Calculated properties

Q: What does r2SCAN+SOC give for electrons in Mg3SeS2 (space group Cc)?
A: The highest power factor over relaxation time (with a coefficient of at least 100 microvolt per K, 300 K) is 2.1 ×10¹⁰ W/(m K² s) and the highest power factor over relaxation time (with a coefficient of at least 100 microvolt per K, 600 K) is 21 ×10¹⁰ W/(m K² s).